Computed values

compound & space group & case & functional & result \\
\hline
Ti4MnMoNi2 & P4/mmm & - & PBEsol & minimum optical phonon frequency ω_min at the Γ point (imaginary modes negative) 110.9 cm-1 \\
MgHg2Hf3Ti3Ag3 & Cmm2, No. 35 & +0.5% [010] uniaxial strain & PBEsol & D(E) averaged from about 0.4 eV below to about 0.4 eV above EF 0.635 states/eV per atom; strain-induced change in total energy 0.051 meV per atom; stress along the uniaxial loading direction (positive for tension) 0.362 GPa \\
Zr3Ga3Al2 & Pmmm, No. 47 & biaxially strained by -0.75% in the (100) plane & PBEsol & volume per atom 17.6 Å^3/atom \\
Cs2InCrCl6 & Fm-3m, No. 225 & keeping the Cs2InCrBr6 lattice & MVS & highest spin moment of any atom 3.058 μB \\
Ti3PbO & Pm-3m, No. 221 & - & HSE06 & D(E) averaged from about 0.2 eV below to about 0.2 eV above EF 0.341 states/eV per atom; spin polarization P close to the Fermi level -17.20 %; highest spin moment of any atom 0.979 μB \\
Al8Sb7As & Fmm2 & - & GW (G0W0@r2SCAN) & computed smallest valence-to-conduction band gap at the same k-point 1.793 eV \\
VSeTe & P-3m1 & - & HSE06+D3(BJ) & computed bandgap 0.00 eV \\
LiBSe2 & I-42d, No. 122 & - & PBEsol & minimum optical phonon frequency ω_min at the Γ point (imaginary modes negative) 84.65 cm-1; onset of the high-absorption region (α ≥ 10/μm) 3.706 eV; reflectance R at λ = 589 nm 22.94 %; optical constant n at 589 nm 2.839; extinction coefficient κ (λ = 589 nm) 0.000; optical constant n at 193 nm 2.292 \\